TaNb4Cu4Si4 in I4/m, neutral Si vacancy, 26-atom cell, from the pure elements
functional: GGA-PBEsol
formation energy: 3.75 eV